First-principles data

| Formula | Space group | Case | Method | Remark | Result |
|---|---|---|---|---|---|
| Ta<sub>2</sub>CN | Cmc2<sub>1</sub>, orthorhombic | - | r2SCAN | - | electronic density of states near the Fermi level (within about 0.2 eV) 0.506 states/eV per atom |
| BiZnTi | I4/mmm, tetragonal | shear strain of +1.8% between the [110] and [001] directions | r2SCAN+SOC | - | electronic density of states near the Fermi level (within about 0.2 eV) 0.582 states/eV per atom; energy relative to the unstrained structure 0.937 meV atom⁻¹; shear stress σ<sub>s</sub> 0.820 GPa |
| AlInMg<sub>6</sub> | P4/mmm, tetragonal | - | r2SCAN | doubtful: the k-mesh, or the interpolation on it, may be too coarse | electronic density of states near the Fermi level (within about 0.2 eV) 0.369 states/eV per atom |
| RuRb<sub>2</sub>Br<sub>6</sub> | Fm-3m, cubic | - | PBEsol+SOC | - | electronic density of states near the Fermi level (within about 0.2 eV) 0.603 states/eV per atom; maximum local spin moment 1.356 μB; maximum absolute local orbital moment 0.259 μB |
| Sc3Zn2Sn | P4/mmm | - | HSE06 | - | electronic density of states near the Fermi level (within about 0.2 eV) 0.427 states/eV per atom |
| Mo<sub>2</sub>P<sub>3</sub> | P-6m2, hexagonal | - | HISS | - | electronic density of states near the Fermi level (within about 0.2 eV) 0.139 states/eV per atom |
| GeNi3Si2 | P4mm | on the lattice of PtNi3Si2 | r2SCAN | - | electronic density of states near the Fermi level (within about 0.2 eV) 0.441 states/eV per atom; direction-averaged ω<sub>p</sub> 5.269 eV; bare in-plane plasma frequency ω<sub>p</sub>,ab 5.029 eV; ħω_p,c 5.718 eV; mean ρ<sub>0</sub> × λ over crystal directions 10.27 10⁻¹⁶ Ω m²; bulk resistivity × MFP, basal plane 11.39 10⁻¹⁶ Ω m² |
| ReMo<sub>2</sub>W | P4/mmm, tetragonal | - | v2-sregTM | doubtful | electronic density of states near the Fermi level (within about 0.2 eV) 0.875 states/eV per atom; Fermi velocity averaged over the Fermi surface 4.244 10⁵ m/s |
| Al3PAs2 | I4/mmm | - | TM | - | electronic density of states near the Fermi level (within about 0.2 eV) 0.369 states/eV per atom |
| SnCuAg | P-6m2, hexagonal | at the lattice parameters of AgCuGa | r2SCAN+D3(BJ) | - | electronic density of states near the Fermi level (within about 0.2 eV) 0.218 states/eV per atom; Fermi velocity averaged over the Fermi surface 9.651 10⁵ m/s |
| Si<sub>5</sub>CGe<sub>4</sub> | R3m, rhombohedral | -2% [0001] uniaxial strain | HSE06 | - | electronic density of states near the Fermi level (within about 0.2 eV) 0.034 states/eV per atom; energy relative to the unstrained structure 5.109 meV atom⁻¹; axial stress under uniaxial loading (tensile positive) -4.295 GPa |
| Al<sub>3</sub>NiCuIrZr<sub>3</sub> | P-6, hexagonal | - | HSE06 | - | electronic density of states near the Fermi level (within about 0.2 eV) 0.213 states/eV per atom |
| HgGa4P4Te | R3m | - | AM05 | - | electronic density of states near the Fermi level (within about 0.2 eV) 0.054 states/eV per atom |
| Ta7Mo | Cmmm | -2.4% biaxial strain in the (010) plane | WC | - | electronic density of states near the Fermi level (within about 0.2 eV) 1.189 states/eV per atom |
| NbW<sub>2</sub>VSi<sub>4</sub> | Pmm2, orthorhombic | - | PBEsol | doubtful: it relaxed to a cell whose proportions differ from the given one's by over 8% | electronic density of states near the Fermi level (within about 0.2 eV) 0.570 states/eV per atom |
| SnGe5C2 | R3m | - | GFN1-xTB (tight binding) | - | electronic density of states near the Fermi level (within about 0.2 eV) 0.130 states/eV per atom |